Computed values

| compound | space group | system | method | result |
|---|---|---|---|---|
| Tl₂Ti₂O₅ | C2/m, #12 | element: O, site: O3 | BSE on r2SCAN | Bethe-Salpeter exciton binding energy Eb of the first O 1s absorption peak -0.1 eV; O K-edge XLD 2.28 Mb |
| Ti₃MoNi | R3m, #160 | - | r2SCAN meta-GGA | average volume per atom 15.0 Å^3/atom |
| InGa₂AlO₆ | C2/c, #15 | - | r2SCAN meta-GGA | bulk modulus B0 182 GPa |
| W₂AlSi₃ | P4mm, #99 | - | phonons alone in PBEsol, at 300 K | electron mean free path at 300 K 8.7 nm |